DFT results

the SrNi2Ge2(101) surface (I4/mmm) (15.3 Å film) was studied in HSE06, where its theoretical band gap equals 0.00 eV. Measurements on bulk SrNi2Ge2 (ThCr2Si2 type, I4/mmm) find a band gap of 0 eV (a metal, no gap).

Within r2SCAN+D3(BJ)-ATM, Zn3V2O8 (Cmce) is found to have a formation energy of -2.16 eV atom⁻¹.

Within r2SCAN, Si_{Al} (next to 6 Al, 2 Cu and 4 W) in W2RuCuAl4 (Pmm2) (1 in 16) is found to have an a of 2.944 Å, a unit-cell parameter b of 4.320 Å, a unit cell dimension c of 8.905 Å, an average distance from the dopant site to its 12 nearest neighbors of 2.735 Å and a ΔV_atom/V_atom of -0.520 %.

the Ca2AuO2Br(11-20) surface (R-3m) (9.4 Å film) was studied in HSE06, where its EA equals 1.63 eV.

Ba5Rh2Au (Fmmm) was studied in r2SCAN, where its a equals 11.86 Å, its unit-cell parameter b equals 11.88 Å and its unit cell dimension c equals 15.56 Å.

WIr2Al (P4/mmm) was studied in r2SCAN, where its elastic constant C33 equals 463.8 GPa, its elastic constant C44 equals 207.0 GPa, its Hill-averaged Poisson ratio equals 0.245, its isotropic aggregate V_P equals 5.600 km s⁻¹, its isotropic aggregate V_S equals 3.253 km s⁻¹ and its Debye temperature from elastic constants equals 444.4 K.

Sn substituting for Zn in SrAu3Zn2 (P6/mmm) (1 in 12) was studied in rMS-RPBEl (remark: doubtful: it includes the strain energy of another functional's geometry), where its substitution energy E_sub equals 0.24 eV.

The (001) surface of MnCo2 (Cmcm) (7.8 Å film) was studied in PBEsol (remark: doubtful), where its density of states within about 0.2 eV of the Fermi energy equals 1.412 states/eV per atom, its spin polarization ratio near the Fermi energy equals 17.91 % and its largest atomic spin magnetic moment equals 2.380 Bohr magnetons.

Within OFR2, In_{Nb}^{×} (site 2 of 2) in Nb4NiInC2 (P-6m2) (32-atom cell) is found to have a density of states within about 0.4 eV of the Fermi energy of 0.523 states/eV per atom.

Within HSE06, Sn substituting for Ge (site 2 of 3) in Ge3Sb2SeTe5 (P1) (1 in 9) (remark: doubtful: it includes the strain energy of another functional's geometry) is found to have a substitution energy E_sub of -0.38 eV.

Within HSE06, ZrMn6AlSn5 (P-6m2) (remark: doubtful) is found to have a formation energy of -0.12 eV atom⁻¹.

the Sn6S2SeTe3(010) surface (C2/m) (12.9 Å film) was studied in LAK, where its EA equals 3.59 eV.

Within MACE-MPA-0 (machine-learned potential), Cu_{Zn} (site 1 of 2) in Mg3CdZn2O6 (Pmm2) (1 in 8) is found to have a substitution energy E_sub of 2.22 eV.

Within PBEsol, the VW8(110) surface (I4/mmm) (13.3 Å film) is found to have a surface energy per unit area of 3.49 J m-2.

MoIr2 (I41/amd) was studied in SCAN+rVV10 (remark: doubtful: it includes the strain energy of another functional's geometry), where its formation energy equals -0.34 eV atom⁻¹.

Vanadium incorporated on the Si sublattice (site 5 of 5) in 15R-SiC (1 in 35) was studied in LDA, where its total spin magnetic moment of the cell equals 1.002 Bohr magnetons and its largest atomic spin magnetic moment equals 0.854 Bohr magnetons.

the WPt3Ni(110) surface (C2/c) (8.4 Å film) was studied in BEEF-vdW, where its density of states within about 0.2 eV of the Fermi energy equals 0.994 states/eV per atom.

Within r2SCAN50, V2O5 (Fdd2) is found to have a theoretical largest eigenvalue gap in the neighborhood of the Fermi level of 8.034 eV and a theoretical electronic gap between occupied and empty levels of 8.034 eV. When V2O5 (Pmmn) is measured, the band gap is 2.34 eV.

Within r2SCAN, As_{P} (site 1 of 2) in Cu3P2O8 (R3) (1 in 4) (remark: not the ground state) is found to have a theoretical largest eigenvalue gap in the neighborhood of the Fermi level of 1.964 eV and a theoretical electronic gap between occupied and empty levels of 1.188 eV.

PtPd (P-6m2) was studied in optPBE-vdW, where its density of states within about 0.4 eV of the Fermi energy equals 1.738 states/eV per atom.

Within PBEsol, the (11-20) surface of BaSrPBr (R3m) (6.8 Å film) is found to have an ionization potential (IP) of 3.05 eV.

Ba3SrZr2S4Te4 (Amm2) was studied in PBEsol, where its cell volume per atom equals 30.0 Å^3/atom.

Within PBEsol, the LaIrO4(001) surface (P21/c) (7.4 Å film) is found to have a density of states within about 0.2 eV of the Fermi energy of 0.564 states/eV per atom.

Within PET-OMat-S (machine-learned potential), the SrPdSb(11-20) surface (P-6m2) (6.8 Å film) is found to have a surface energy per unit area of 0.76 J m-2.